DFT results

[r²SCAN with semicore states] low-density amorphous InGaZnO₄ (5.24 g/cm³), O atom (bonded to 2 In and 2 Zn at 1.94 to 2.43 Å), defect-free, quenched sample 7 (remark: such values missed their lab check; a learned potential made the glass): ¹⁷O quadrupole coupling constant (C_Q) = 2.28 MHz
[DD-r²SCAN] baddeleyite-type HfO₂, Mg substitutional on Hf, net spin 2 μB at charge +2 and 1 μB at charge +1 (remark: the same atoms are lower as another defect; the host itself traps this carrier about as well): (+2/+1) CTL above the VBM = 0.63 eV, (+2/+1) CTL below the CBM = 5.95 eV
[rev-vdW-DF2] Mo(321) with adsorbed Al(CH₃)₃ (remark: some starts fell apart, so it may be short-lived): shortest interfacial Al–Mo bond, adsorbate Al to surface Mo = 2.75 angstrom, shortest interfacial C–Mo bond, adsorbate C to surface Mo = 2.26 angstrom, longest Al-C bond length in the adsorbate = 2.27 angstrom
[PBEsol ΔSCF on r²SCAN+rVV10 geometries] α-cristobalite SiO₂(101) surface with 4.9 single silanol groups per nm², C atom (in C7H12NOZr; bonded to H, 2 C and Zr; one of 5 alike) of the adsorbed product of the step O-Zr(C5H5)(NMe2)2* + H2O → O-Zr(C5H5)(NMe2)(OH)* + HNMe2 (earlier: ZrCp(NMe2)3 binds at O-H and loses NMe2 as HNMe2), coverage 0.61 per nm² (remark: not checked against measurements; the product may have lower forms): core-level C 1s binding-energy shift (relative to C bonded to H, 2 C and Zr in gaseous ZrCp(NMe2)3) = 0.36 eV
[r²SCAN+rVV10] otherwise adsorbate-free Si(001)-2×1 at −1.5% in-plane strain, reaction H* + H* → H2(g) (recombinative desorption) at neighbouring atoms of two dimers in one row (Si-H and Si-H), 2.29 nm² cell (remark: not checked against measurements; a state with two lone dangling bonds may have a lower, spin-polarized form): reaction energy to the separated products = 1.89 eV, ΔE_rxn (adsorbed products, before desorption) = 1.82 eV, desorption energy of the gaseous product = 0.07 eV
[r²SCAN+rVV10] tetragonal (P42/nmc) ZrO2 with Ga on 6.25% of the cation sites and compensating vacancies on 1.56% of the O sites, clamped to the polar phase's (001) plane at -2% biaxial strain, in its own lowest orientation, one quasi-random Zr30Ga2O63 cell (remark: not checked against measurements): average high-frequency dielectric constant ε∞ = 5.04
[rev-vdW-DF2] decomposition of surface-bound HCOOH to surface-bound COOH and H on Ru(0001) with 11.8 coadsorbed O atoms per nm², 1.02 nm² cell: stretched C-H bond length in the TS geometry (bond breaking) = 1.24 angstrom, rigid-slab imaginary frequency at the first-order saddle point, given as a positive number = 193 1/cm, Bader charge on the adsorbate in the transition state (net) = -0.04 e, ΔZPE‡ (forward) = -0.09 eV